Computed values

Q: What does HSE06@PBE give for Ba2HgB2O6 [R-3m, no. 166] (at 4 GPa)?
A: The calculated smallest direct gap is 3.429 eV.

Q: What does HSE06@PBE give for Na3PSe4 [I-43m] (on the lattice of Na3SbSe4)?
A: The calculated smallest direct gap is 2.253 eV.

Task: estimate the GFN1-xTB (tight binding) result for GeSi7 [Amm2, no. 38] (+1% uniaxial strain along [001], other dimensions held).
Answer: calculated smallest direct gap 0.447 eV

Task: estimate the DFT (PBE) result for MgZnTe2 [R3m, no. 160] (-1.5% uniaxial strain along [11-20], other dimensions held).
Answer: calculated smallest direct gap 1.410 eV

Q: What does DFT-LDA give for BaSrZr2O6 [Cmmm]?
A: The calculated smallest direct gap is 3.307 eV.

Task: estimate the HSEsol result for Sc2Ge2Te5 [P-3m1, no. 164] (+1.2% uniaxial strain along [11-20]).
Answer: calculated smallest direct gap 1.030 eV

Task: estimate the rev-vdW-DF2 result for BaAl2ZrO6 [R32, no. 155].
Answer: calculated smallest direct gap 3.097 eV

Q: What does DFT (PBEsol) give for MgSiV2O8 [Amm2, no. 38]?
A: The calculated smallest direct gap is 0.776 eV.